Calculations on ordered Ba0.5Sr1.5Zn in P4mm (+2% uniaxial deformation along [001], cell otherwise fixed) with DFT-HSE06 (remark: without LO-TO splitting) yield a highest zone-center phonon of 106 cm⁻¹.

With DFT-PBEsol, we obtain for Ga2PdCaGe in I4mm (remark: without LO-TO splitting) a highest zone-center phonon of 234 cm⁻¹.

Calculations on ordered PbS0.5Se0.5 in I41/amd (at 1 GPa) with DFT (LDA) (remark: without LO-TO splitting) yield a highest zone-center phonon of 196 cm⁻¹.

Calculations on GeC in P-6m2 (-3% biaxial strain in the (0001) plane) with DFT-PBEsol (remark: without LO-TO splitting) yield a highest zone-center phonon of 967 cm⁻¹.

Calculations on ZnAu3 in P4/mmm with HSE12 (remark: without LO-TO splitting) yield a highest zone-center phonon of 170 cm⁻¹.

Calculations on ZrTaTiSi6 in P2 with DFT-PBEsol (remark: without LO-TO splitting) yield a highest zone-center phonon of 395 cm⁻¹.

Calculations on Ag3CrTe4 in P-43m with DFT-HSE06 (remark: without LO-TO splitting) yield a highest zone-center phonon of 219 cm⁻¹.

With HSEsol, we obtain for ordered Al0.5In0.5P0.25As0.25Sb0.5 in Fmm2 (remark: without LO-TO splitting) a highest zone-center phonon of 376 cm⁻¹.

With DFT-r2SCAN, we obtain for AlMoNbTi in P4mm (+5.4% shear deformation between [001] and [110]) (remark: without LO-TO splitting) a highest zone-center phonon of 328 cm⁻¹.

Calculations on GeSiC2 in P-4m2 (-1.2% biaxial strain in the (001) plane) with DFT-r2SCAN (remark: without LO-TO splitting) yield a highest zone-center phonon of 815 cm⁻¹.

Calculations on YFI2 in P63/mmc with vdW-DF (remark: without LO-TO splitting) yield a highest zone-center phonon of 279 cm⁻¹.

With EAM (force field), we obtain for CuCo3Ta2 in R-3m (+4.5% shear deformation between [0001] and [1-100]) (remark: without LO-TO splitting) a highest zone-center phonon of 416 cm⁻¹.

Calculations on ordered Cd0.25Hg0.25Zn0.5Se in Cm (+2% uniaxial deformation along [100], cell otherwise fixed) with PET-MAD-S 1.6+D3(BJ) (machine-learned potential) (remark: without LO-TO splitting) yield a highest zone-center phonon of 208 cm⁻¹.

Calculations on BaCdO2 in Pnma with DFT-r2SCAN (remark: without LO-TO splitting) yield a highest zone-center phonon of 484 cm⁻¹.

Calculations on Al2TlIn2Sb5 in Imm2 with DFT-PBEsol (remark: without LO-TO splitting) yield a highest zone-center phonon of 303 cm⁻¹.

With DFT-PBEsol, we obtain for PdIrTa6 in I4/mmm (remark: without LO-TO splitting) a highest zone-center phonon of 186 cm⁻¹.

Calculations on ZrMgBaSe4 in P4/nbm (ε_biax = +2.4% in the (001) plane, all other strains zero) with DFT-HSE06 (remark: without LO-TO splitting) yield a highest zone-center phonon of 333 cm⁻¹.

Calculations on SnAg2MgSe4 in P-42m (-1.5% [001] uniaxial strain) with DFT-PBEsol (remark: without LO-TO splitting) yield a highest zone-center phonon of 278 cm⁻¹.

With PET-OMat-S (machine-learned potential), we obtain for CuWTi in P4/nmm (remark: without LO-TO splitting) a highest zone-center phonon of 280 cm⁻¹.

With DFT-PBEsol, we obtain for ordered Ga0.5Al0.5Sb in R3m (remark: without LO-TO splitting) a highest zone-center phonon of 317 cm⁻¹.

Calculations on Sn2CdPbSe4 in Pmmm with N12 (remark: without LO-TO splitting) yield a highest zone-center phonon of 140 cm⁻¹.

Calculations on NaErSe2 in R-3m with PET-OMat-S (machine-learned potential) (remark: without LO-TO splitting) yield a highest zone-center phonon of 182 cm⁻¹.

With DFT-r2SCAN, we obtain for SrMg5Bi4 in P-3m1 (remark: without LO-TO splitting) a highest zone-center phonon of 237 cm⁻¹.

With DFT-PBEsol, we obtain for NiTi2 in I4/mmm (-1.2% (001) biaxial strain) (remark: without LO-TO splitting) a highest zone-center phonon of 328 cm⁻¹.